Calculated properties

When wurtzite GaN with Sc on 58.3% of the cation sites (stress-free, one quasi-random Sc28Ga20N48 cell, uniform polarization reversal through the layered hexagonal structure) is calculated with r2SCAN+rVV10 (remark: not checked against measurements), the switching barrier is 31.7 meV per formula unit and the energy of the reversed state relative to the start, with the dopants left in place is 2.5 meV per formula unit.
When Pb-substituted anatase TiO₂ with 1 Pb on the Ti sublattice and 1 vacancy on the O sublattice per 8 f.u. (minimum-energy configuration among those tried, stress σ = 0, SG Cm, ideal anatase axes a ≤ b) is calculated with DFT-LDA (remark: the same calculation in PBEsol on the r2SCAN+rVV10 structure missed its lab check; the anatase cell is partly reconstructed), the optical permittivity along a is 6.40, the optical permittivity along b is 5.80 and the optical permittivity along c is 5.93.
We ran harmonic transition-state theory on rev-vdW-DF2 on the splitting of surface-bound C₆H₆ into surface-bound cyclo[CCHCHCHCHCH] and one H adatom on the (111) face of rhodium (remark: this method missed its lab check on barriers) and found that its log10 of the forward rate constant in s⁻¹ (200 °C) is 3.0, its log10 of the forward rate constant in s⁻¹ (300 °C) is 4.9, its log10 of the forward rate constant in s⁻¹ (400 °C) is 6.2, its log10 of the backward rate constant in s⁻¹ (300 °C, per site at unit coverages) is 9.0 and its log10 of the reaction probability per collision from the gas (300 °C) is 0.0.
When an O atom (neighbours Zn at 1.96 Å (which has 4 O), Zn at 1.98 Å (4 O), Zn at 2.00 Å (4 O), Zn at 2.00 Å (4 O)) in In-Zn-O in the amorphous phase (In:Zn at. ratio 1:3) (no defects, quench #4, broadening = 1 eV, energy calibrated to expt. ZnO peak) is calculated with r2SCAN with half a core hole (remark: not checked against measurements; a learned potential made the glass), the peak cross-section of the O K-edge absorption (1st of 4 peaks) is 1.16 Mb, the peak cross-section of the O K-edge absorption (2nd of 4 peaks) is 1.10 Mb, the peak cross-section of the O K-edge absorption (3rd of 4 peaks) is 0.52 Mb and the peak cross-section of the O K-edge absorption (4th of 4 peaks) is 0.42 Mb.
We ran HSE06 on r2SCAN+rVV10 geometries on cation–anion co-doped tetragonal HfO₂ (P42/nmc) with La on 12.5% of cation sites and F on 6.25% of anion sites (cell and ions relaxed to zero stress, single Hf₂₈La₄O₆₀F₄ SQS cell) (remark: not checked against measurements; the tetragonal cell is distorted, and is tetragonal only on average) and found that its highest filled level relative to the polar Pca21 phase's (aligned at the anions) is -0.13 eV and its lowest empty level relative to the polar Pca21 phase's (aligned at the anions) is -0.16 eV.
We ran rev-vdW-DF2 on r2SCAN+rVV10 geometries on the reaction Si-N + HF → Si-F + H-N of one molecule with one Si-N bond in hydrogenated amorphous silicon nitride (SiN:H) with 20% H (modelled as Si44N62H26) (at one 1.8 Å bond picked as typical, with the attacked Si bonded to 4 N, and the leaving N to 3 Si at angles of 113° and 140° to the bond) (remark: not checked against measurements; the glass is a bond-switching model) and found that its energy of the molecule beside the bond before it reacts (relative to the free gas and the empty glass) is -0.13 eV.
We ran ωB97M-V//ωB97X-D3(BJ) on TaO(OH)⁻ formation through loss of neutral OH in DEA to gaseous TaO(OH)₂ (remark: not checked against measurements) and found that its thermochemical threshold energy at 0 K is 4.32 eV.
We ran B2GP-PLYP-D3(BJ)//ωB97X-D3(BJ) on the gas-phase dissociative electron attachment e⁻ + GeH2I2 → GeH2I + I⁻ (remark: not checked against measurements) and found that its thermochemical threshold energy at 0 K is -0.18 eV.
We ran r2SCAN+rVV10 with PBEsol's Born charges and ε∞ on perovskite SrTiO3 with 1 La for Sr and 1 Na for Sr in 8 formula units (lowest arrangement found, stress-free, space group C2, pseudocubic axes a ≤ b ≤ c, single domain at 0 K and fixed strain) (remark: this method missed its lab check; a very soft mode makes the permittivity uncertain along one axis; functionals disagree over twofold along one direction; functionals disagree on whether it's polar; the cell is polar, so this may be a frozen ferroelectric's response; omits the quantum motion that keeps real SrTiO3 non-polar) and found that its mean static permittivity is 830, its static permittivity along a is 860, its static permittivity along b is 860 and its static permittivity along c is 780.
When an In atom (bonded to 6 O; 3.15 Å from the defect) at interstitial H (charge +1; as a hydroxyl; nearest metals Ga at 2.4 Å, In at 2.5 Å, Zn at 2.6 Å, In at 2.6 Å and Zn at 3.0 Å) in amorphous InGaZnO_x (In/Ga/Zn molar ratio 2/1/1) is calculated with r2SCAN meta-GGA (remark: such values missed their lab check, which had only other elements; a learned potential made the glass), the quadrupole coupling C_Q of ¹¹⁵In is 165 MHz and the field-gradient asymmetry η is 0.61.
We ran r2SCAN ΔSCF on r2SCAN+rVV10 geometries on a surface O atom (bonded to H and Al, and to Si of the adsorbate; 0.1 Å below the adsorbate-free surface's top heavy atom) beside intact adsorbed SiHCl3 on amorphous Al2O3 with 7.2 OH per nm² (coverage 0.90 per nm²) (remark: its lab check passed, but had no case like this; one small patch, and a learned potential made the glass; the surface is metastable, as it has a lower form; at best metastable, as a reacted form is lower; a bond of the surface opens) and found that its core-level O 1s binding energy (from the vacuum level of the adsorbate-free surface, calibrated to one measured line) is 538.31 eV, its core-level O 1s binding-energy shift (relative to the substrate's own line) is 2.28 eV, its initial-state part of the O 1s shift (relative to the substrate's own line) is 1.57 eV and its final-state (screening) part of the O 1s shift (relative to the substrate's own line) is 0.71 eV.
When layered hexagonal (held flat) Al0.67Sc0.33N with Ge on 18.8% of the cation sites and compensating vacancies on 6.25% of the cation sites (stress-free, one quasi-random Al20Sc16Ge9N48 cell) is calculated with r2SCAN+rVV10, the effective coordination number of Al is 4.3, the mean bond length of Al is 1.964 Å, the effective coordination number of Sc is 4.7, the mean bond length of Sc is 2.108 Å, the effective coordination number of Ge is 4.3 and the mean bond length of Ge is 1.922 Å.
We ran DD-PBE0 on a single H substituting for one O in amorphous In–Zn oxide of composition In:Zn = 1:5 (Fermi level at the CB minimum, reservoirs ½O₂ and ½H₂) (remark: a learned potential made the glass; not checked against measurements) and found that its standard deviation over sites of the formation energy (charge +1) is 0.34 eV.
We ran DD-r2SCAN on the Ruᵢ defect in GaN (most favourable atomic arrangement for each defect charge) (remark: the spin is unsure; a doubtful electronic state; not checked against measurements) and found that its transition level above valence band (+2/0) is 2.85 eV, its pressure coefficient of the transition level's height above the valence band (+2/0) is 24 meV/GPa and its pressure coefficient of the transition level's depth below the conduction band (+2/0) is 14 meV/GPa.
We ran harmonic transition-state theory on RPBE//rev-vdW-DF2 on the Ti(CH₃)Cl₃* + H* -> Ti(CH₃)Cl₂* + HCl* step on the Si-terminated C54-TiSi₂(111) slab (remark: a pose that displaces a surface atom is lower) and found that its log10 of the backward rate constant in s⁻¹ (300 °C, per site at unit coverages) is 11.7.
When B-substituted Al₀.₆₇Sc₀.₃₃N in the layered hexagonal phase, kept flat, with B at 12.5% cation-site occupancy (cell and ions relaxed to zero stress, single Al₂₆Sc₁₆B₆N₄₈ SQS cell) is calculated with r2SCAN+rVV10, the mean Bader charge of Al is 2.51 e, the mean Bader charge of Sc is 1.88 e, the mean Bader charge of B is 2.21 e and the mean Bader charge of N is -2.26 e.
We ran r2SCAN+rVV10 on the etch step HBr(g) → Br (on 2 Sr) + H (on 1 O) (HBr splitting its H-Br bond, starting over Sr and O) on hydroxylated tetragonal SrTiO3(001), SrO-ended, with 3.3 OH that bridge two Sr and 3.3 lattice OH per nm² (1.21 nm² cell) (remark: not checked against measurements; no saddle was found; the surface is metastable, as it has a lower form) and found that its activation barrier (from the start of the path) is 0.00 eV.
We ran r2SCAN-D4//ωB97X-D3(BJ) on the process SeS(g) + e⁻ → Se⁺(g) + S(g) + 2e⁻ (remark: not checked against measurements) and found that its thermochemical threshold energy at 0 K is 13.92 eV.
We ran LDA on r2SCAN+rVV10 geometries on Na_Pb at the 180° (100) domain wall in tetragonal PbTiO₃ (a and b constrained to SrTiO₃ substrate values, total defect charge q = -1, defect at x, y, z = (0, 0, 0) in the non-polar parent phase cell, one per 65 Å² of wall area, no bowing or kinks during wall motion) (remark: not checked against measurements; may not be converged with the cell's length) and found that its barrier for the same area of wall without the defect is 0.360 eV.
When oxygen vacancy in low-density amorphous InGaZnO₄ (4.75 g/cm³) (averaged over 5 O sites, each coordinated by 1 In, 1 Ga and 1 Zn) is calculated with HSE06 hybrid DFT (remark: a learned potential made the glass; not checked against measurements), the lowest single-hop barrier (charge +2, the vacancy moves) is 0.66 eV.
When the BH(NCO)⁻ + H dissociation channel of electron attachment to an isolated BH₂(NCO) molecule is calculated with PBE0-D3(BJ)//ωB97X-D3(BJ) (remark: not checked against measurements; a ground state's spin is unsure), the thermochemical threshold energy at 0 K is 3.67 eV.
When the reaction Hf(MeCp)2Me(OMe) → C14H19HfO* + H* (by C-H scission; Hf(MeCp)2Me(OMe) = methoxo(methyl)bis(methylcyclopentadienyl)hafnium) on bare Cu(111) (1.48 nm² cell) is calculated with r2SCAN+rVV10, the C-H distance at the transition state (a bond that the reaction breaks) is 1.70 Å, the lower bound on the transition state's imaginary frequency is 883 cm-1 and the zero-point correction to the transition-state energy (relative to the separated reactants) is -0.17 eV.
When the reaction O-H* + MoO2Cl2 → O-MoO2Cl* + HCl at a full inhibitor layer of trimethoxy(phenyl)silane (bound by SiPh(OMe)3 + H* → SiC8H11O2* + CH4O; 2.1 per nm²), less one molecule per cell, on amorphous SiO2 with 4.1 OH per nm² (1.45 nm² cell, gas at 10 Pa) is calculated with transition-state theory on r2SCAN+rVV10 (remark: not checked against measurements; one patch of a glass that a learned potential made; the reference layer relaxed to a lower form; the slab has a lower form; with estimated vibrations), the Arrhenius activation energy of the reaction from the adsorbed state (400 °C) is 0.79 eV, the log10 of the prefactor of the reaction from the adsorbed state in s⁻¹ (400 °C) is 13.2, the log10 of the rate constant of the reaction from the adsorbed state in s⁻¹ (400 °C) is 7.3, the log10 of the reverse rate constant in s⁻¹ (400 °C) is 10.9, the Arrhenius activation energy of desorption of the gaseous product (400 °C) is 0.38 eV and the log10 of the prefactor of desorption of the gaseous product in s⁻¹ (400 °C) is 15.5.
We ran HSE06 hybrid DFT on O vacancy decorated with 2 H atoms near the amorphous Al₂O₃/amorphous InGa₃Zn₂O₈ interface (distance from interface 1 into the amorphous Al₂O₃: 0.7 Å) (remark: one site in one model; a metastable level; includes a wider rearrangement of the stack; this method missed its lab check) and found that its transition level above valence band of amorphous InGa3Zn2O8 (+1/0) is 1.50 eV.